Computed values

Q: What does HSE06+D3 give for Au3SBr (space group R3m)?
A: The theoretical E_g (direct) is 3.02 eV, the crystal density is 9.55 g/cm3 and the E_hull (compound itself excluded from the hull) is 137 meV per atom.

Q: What does HSE06 hybrid DFT give for Cs3HgBr5 (space group Pnma)?
A: The theoretical E_g (direct) is 3.38 eV.